DFT results

monoclinic Au2Cl3F (space group C2, #5) | r2SCAN+D3(BJ) | volume per atom 22 A^3/atom
CdHg2S3 (space group Imm2), (010) surface, 12.4 Å film | vdW-DF3-opt2 | electron affinity 5.3 eV